Computed values

Compound & System & Functional & Remark & C_Q(⁷¹Ga) [MHz] \\
\hline
amorphous oxide with a metal composition of In:Ga:Zn = 2:3:1 & Ga atom (bonded to 4 O at 1.81 to 1.90 Å), undefected host, quenched structure no. 8 & r²SCAN with semicore states & such values missed their lab check; a learned potential made the glass & -21.8 \\
amorphous Ga2O3 (a-Ga2O3) & Ga atom (bonded to 4 O; 3.34 Å from the defect) at interstitial H (charge -1; as H on metal; nearest metals Ga at 1.7 Å, Ga at 1.9 Å, Ga at 2.8 Å, Ga at 3.2 Å and Ga at 3.3 Å) & LAK on r²SCAN geometries & such values missed their lab check; a learned potential made the glass; usually not the lowest form at this charge & -20.4 \\